ordered Rb₀.₇₅K₀.₂₅I [#65], ε_biax = -1% in the (001) plane by DFT-HSE06 => calculated band gap 4.9 eV
ordered NaBr₀.₂₅Cl₀.₇₅ [#221] by SOGGA => energy of mixing from NaBr and NaCl in the Fm-3m structure 9.348 meV/atom
LiRuP₂O₆ [#146] by DFT-PBEsol => elastic constant C44 -1.23 GPa, largest spin moment on one atom 0.639 μB
TiRu₅Al₄ intermetallic [#123] by DFT-HSE06 => calculated band gap 0.0 eV